Simulation summary

crystal & symmetry & system & theory & remark & result \\
\hline
Ni2CrTe3 & P21/m & - & r2SCAN+rVV10 & - & exfoliation energy 24.9 meV/Å²; exfoliation energy 83 meV/atom; layer states at Fermi level 0.45 per eV per atom; layer work function 4.78 eV; layer net moment 1.17 μB per formula unit \\
Sr$_2$PdGe & R3m, #160 & - & r2SCAN+rVV10 & - & exfoliation energy 36.1 meV/Å²; exfoliation energy 152 meV/atom; layer states at Fermi level 0.40 per eV per atom; layer work function 2.67 eV; layer thickness between outermost nuclei 3.71 Å \\
ZnC$_6$H$_2$O$_4$N$_2$·2H$_2$O & P$\bar{1}$, #2 & hydrogen vacancy defect, 2i site, fractional coordinates 0.2, 0.75, 0.64, in equilibrium with the competing phases the host would decompose into & r2SCAN+rVV10 with HSE06 band edges & further charges may be stable & formation energy with Fermi level at valence band top (charge +1) 1.25 eV; formation energy with Fermi level at valence band top (charge 0) 2.08 eV; formation energy with Fermi level at valence band top (charge -1) 5.63 eV \\
Rb2Pt(CN)4 & Imma & (101) surface, ending in N over Rb, from the bulk band edges & HSE06 & - & electron affinity 3.21 eV \\
Ca(OH)Cl & P63mc & interstitial Ca & r2SCAN with HSE06 band edges & further charges may be stable & transition level above valence band (+2/0) 4.39 eV; transition level below conduction band (+2/0) 2.50 eV \\
β-gallium oxide & - & migration of the iron interstitial, 2+ charge state, unpaired electrons: 4 & r2SCAN & this method missed its lab check & migration barrier (along [0 1 0]) 0.28 eV \\
Cs$_3$ZnH$_5$ & I4/mcm, #140 & copper-for-zinc substitution & r2SCAN with HSE06 band edges & - & transition level above valence band (+1/0) 1.38 eV; transition level below conduction band (+1/0) 2.32 eV; transition level above valence band (0/-1) 1.46 eV; transition level below conduction band (0/-1) 2.24 eV \\
ZnZrCl$_6$ & P$\bar{3}$1c, #163 & - & r2SCAN+rVV10 & - & nearest neighbours (Zn–Cl) 2.46 Å; nearest neighbours (Zr–Cl) 2.48 Å \\
Sc$_{16}$O$_{15}$ (0001) & R$\bar{3}$m, #166 & top layer half a plane of O, then 4 Sc & r2SCAN & - & outer atoms move out from slab middle (O) -0.33 Å \\
Ti$_2$Ir$_2$BiAs & Pm, #6 & iridium vacancy defect, 1a site at (0.74, 0, 0.01) & r2SCAN with HSE06 band edges & - & transition level above valence band (+1/0) 0.79 eV; transition level below conduction band (+1/0) 0.45 eV; transition level above valence band (0/-1) 1.02 eV; transition level below conduction band (0/-1) 0.23 eV; transition level above valence band (-1/-2) 1.20 eV; transition level below conduction band (-1/-2) 0.04 eV \\
NbNiGe & Pnma & - & r2SCAN & - & formation energy -0.53 eV per atom \\
Li3TaO4 & P2/c & (100) surface, ending in half a plane of Li over 2 O, from the bulk band edges & r2SCAN & - & electron affinity 0.85 eV \\